DFT results

According to GGA-PBEsol, Al2As3In (space group Cmc2_1) has an energy of mixing from InAs and AlAs in the P3m1 structure of -1.038 meV/atom.